Simulation summary

| Formula | Space group | Case | Method | N(E) within ~0.4 eV of E_F [states/eV per atom] |
|---|---|---|---|---|
| orthorhombic Ge3 Pd1 Sr1 | Fmm2, No. 42 | - | DFT-r2SCAN | 0.323 |
| monoclinic Al3 As8 B4 In1 | Cm, No. 8 | neutral aluminum antisite on the arsenic site (site 1 of 8), 48-atom supercell | DFT-r2SCAN | 0.077 |